DFT results

bare (0001) surface of α-Al2O3, C atom (bonded to 3 H and C; one of 2 alike) of intact adsorbed iPrOH, adsorption density 0.73 nm⁻²
functional: HSE06 ΔSCF on r2SCAN+rVV10 geometries
remark: not checked against measurements
core-level C 1s binding-energy shift (relative to C bonded to 3 H and C in gaseous iPrOH): -0.30 eV

(101) face of alpha-cristobalite SiO2 carrying 4.9 hydroxyls per square nanometre as single silanols, C atom (in a molecule with no bond to the surface; bonded to H, 2 C and Hf; one of 5 alike) of intact adsorbed HfCp(NMe2)3, adsorption density 0.61 nm⁻²
functional: PBEsol ΔSCF on r2SCAN+rVV10 geometries
remark: not checked against measurements
core-level C 1s binding-energy shift (relative to C bonded to H, 2 C and Hf in gaseous HfCp(NMe2)3): 0.36 eV